Computed values

* ScBi3As4O16 (P2): HISS excess enthalpy over a mechanical mixture of Pbcn BiAsO4 and Pbcn ScAsO4 15.80 meV per atom